Calculated properties

clean (110)-oriented NiAl surface, Cl atom (bonded to Nb) of intact adsorbed NbCl5, coverage 1.08 per nm² by r²SCAN ΔSCF on r²SCAN+rVV10 geometries (remark: not checked against measurements) -> initial-state part of the Cl 2p3/2 shift (relative to Cl bonded to Nb in gaseous NbCl5, a mean over 5 such atoms, after adding the adsorbate-free surface's work function) -1.43 eV